Neutral V(Nb) in Nb2CP MAX phase (niobium-rich environment) was studied in r²SCAN, where its unrelaxed defect formation energy equals 3.88 eV and its change in total magnetization equals 0.0 μ_B.
Neutral V(O) in C20H20F6O4PS12 [P-1] (Wyckoff position 2i (0.24, 0.56, 0.17), O-rich limit) was studied in r2SCAN+rVV10, where its unrelaxed defect formation energy equals 4.16 eV.